First-principles data

We ran HSE06 on CoGaV₃Se₈ (space group R3m) and found that its calculated E_gap is 1.26 eV.

When Li2Ge2(AsO6)(AsO4) (space group R3) is calculated with HSE06, the calculated E_gap is 4.20 eV.

We ran DD-r²SCANH with spin-orbit coupling on MgTiAs₂O₈ (space group Cmm2) and found that its calculated E_gap is 3.70 eV.

When In3Ga3TeSe5Cl6 (space group P1) is calculated with HSE06, the calculated E_gap is 3.29 eV.

When CdZnSb3As (space group P41) is calculated with r2SCAN, the calculated E_gap is 0.67 eV.

We ran TASK on GaSiAsSe (space group R3m) and found that its calculated E_gap is 1.57 eV.

We ran r²SCAN+U on BiMnGeO₅ (space group Pbam) and found that its calculated E_gap is 1.57 eV.

When CsAgZnTiS₄ (space group P2) is calculated with HSEsol, the calculated E_gap is 2.92 eV.

When In₂AsP (space group P3m1) is calculated with HSE06, the calculated E_gap is 0.88 eV.

When CdGaAlSiAs₄ (space group Pc) is calculated with r²SCANh, the calculated E_gap is 1.94 eV.

When Ba₂WO₄(O₂) (space group P2₁/c) is calculated with r²SCAN+rVV10, the calculated E_gap is 2.73 eV.

We ran r2SCAN on TaNiGa (space group Pnma) and found that its calculated E_gap is 0.00 eV.

When Rb₃CuO₂F₂ (space group Cmcm) is calculated with HSE06, the calculated E_gap is 3.15 eV.

When KNaSnSi₃As₆ (space group P1̄) is calculated with HSE06, the calculated E_gap is 1.49 eV.

We ran HSE06 on Ca4Pb6Si6O21Cl2 (space group P63/m) and found that its calculated E_gap is 4.52 eV.

When HgNiPtO4 (space group P4122) is calculated with r²SCAN+U, the calculated E_gap is 1.01 eV.

We ran DD-r²SCANH with spin-orbit coupling on ZnAlON (space group Pna21) and found that its calculated E_gap is 4.54 eV.

When Bi₆GeTe₉I₂ (space group P3̄m1) is calculated with HSE06 (remark: without spin-orbit coupling), the calculated E_gap is 0.98 eV.

When CdIr2Se4 (space group P-3m1) is calculated with r2SCAN, the calculated E_gap is 0.17 eV.

We ran HSE06 on NiBe₅ (space group F4̄3m) and found that its calculated E_gap is 0.00 eV.

When Sc₃NbN₄ (space group Pm3̄m) is calculated with PBEsol, the calculated E_gap is 0.00 eV.

When MgCdSnGeP4 (space group I-4) is calculated with HSE06, the calculated E_gap is 1.98 eV.

We ran G0W0 with spin-orbit coupling on Na₂Ga₂SiP₄ (space group P4̄2₁m) and found that its calculated E_gap is 1.23 eV.

We ran HSE06 on chalcopyrite CdSiAs₂ and found that its calculated E_gap is 1.43 eV. Experiment gives it a band gap of 1.55 eV (chalcopyrite, 298 K, direct).

We ran r2SCAN on LiGe (space group P4/mmm) and found that its calculated E_gap is 0.00 eV.

We ran DD-RSH-CAM with spin-orbit coupling on MgCd2GeTe2Se2 (space group P3m1) and found that its calculated E_gap is 1.00 eV.

When Sr₂Pb (space group P6₃/mmc) is calculated with r2SCAN, the calculated E_gap is 0.00 eV.

When Cs₂(NO₃)(N₃) (space group P2₁) is calculated with HSE06, the calculated E_gap is 3.75 eV.

We ran r²SCANh on Rb2BaHf4Ge3O16 (space group Cm) and found that its calculated E_gap is 4.82 eV.

We ran r²SCANh on λ-Ta₂O₅ and found that its calculated E_gap is 3.55 eV. In experiments on Ta2O5 (phase not stated), the band gap is 4.0 eV.

We ran G0W0 with spin-orbit coupling on HfAs2O7 (space group P21/c) and found that its calculated E_gap is 7.48 eV.

When Sc₂Zr₈Ir₉AuSb₁₀ (space group Cm) is calculated with r²SCAN+rVV10, the calculated E_gap is 1.55 eV.